First-principles data

tetragonal YPtSi3 (yttrium platinum silicide) (I4mm, tetragonal), spin-orbit: if heavy / Eliashberg theory (on r²SCAN's linear response, with PBEsol's spin-orbit correction) / superconducting temperature by isotropic Eliashberg theory 5.7 K / superconducting temperature by anisotropic Eliashberg theory in r2SCAN, with any correction for spin-orbit coupling 6.3 K / electron-phonon coupling λ 0.78 / logarithmic mean energy of the phonons that couple in r2SCAN, with any correction for spin-orbit coupling 15.3 meV / Sommerfeld coefficient γ in r2SCAN, with any correction for spin-orbit coupling 6.28 mJ/(mol K²) / London penetration depth without defects in r2SCAN, with any correction for spin-orbit coupling 54 nm
Sn6SbAs7 (R-3), spin-orbit: if heavy / Eliashberg theory (on r²SCAN's linear response, with PBEsol's spin-orbit correction) / superconducting temperature by isotropic Eliashberg theory 4.8 K / superconducting temperature by anisotropic Eliashberg theory in r2SCAN, with any correction for spin-orbit coupling 4.8 K / electron-phonon coupling λ 0.81 / logarithmic mean energy of the phonons that couple in r2SCAN, with any correction for spin-orbit coupling 11.1 meV / Sommerfeld coefficient γ in r2SCAN, with any correction for spin-orbit coupling 20.55 mJ/(mol K²) / London penetration depth without defects in r2SCAN, with any correction for spin-orbit coupling 35 nm